Computed values

1. initially bare Ir(100), after adsorbing 3.4 O per nm², removal of one surface atom as IrO3(g), 1.18 nm² cell: r2SCAN+rVV10 (remark: not checked against measurements; an upper bound) E<sub>rem</sub>, lowest value among the sites found, any ligands sourced from the surface 7.15 eV